DFT results

[DFT (r2SCAN)] Cd3AsCl3 (Pm): bulk modulus B_0 = 14 GPa
[PET-OMat-S (machine-learned potential)] CsScMnCl6 (P312): bulk modulus B_0 = 15 GPa
[SevenNet-l3i5 (machine-learned potential)] MnRu5Sn6 (C2/m): bulk modulus B_0 = 125 GPa
[MACE-MPA-0 (machine-learned potential)] MgZn4S3Se2 (R3m): bulk modulus B_0 = 61 GPa
[PET-MAD-S 1.6 (machine-learned potential)] Cs3RbI4 (Im-3m): bulk modulus B_0 = 12 GPa
[DFT (r2SCAN)] Pd4Ti3Si4 (Immm): bulk modulus B_0 = 175 GPa
[rev-vdW-DF2] ZrWSe2Te2 (P-3m1): bulk modulus B_0 = 38 GPa
[rVV10] C10H8Br2F2Sb2Pt (P-1): bulk modulus B_0 = 17 GPa
[DFT (PBEsol)] AlCr4Mo (F-43m): bulk modulus B_0 = 242 GPa
[SevenNet-l3i5 (machine-learned potential)] Ga7P5Sb2 (R3m): bulk modulus B_0 = 63 GPa
[PET-MAD-S 1.6 (machine-learned potential)] Nb3B4 (Immm): bulk modulus B_0 = 228 GPa
[PET-OMAD-S (machine-learned potential)] CuLi3Ir8Ge4 (I4/mmm): bulk modulus B_0 = 197 GPa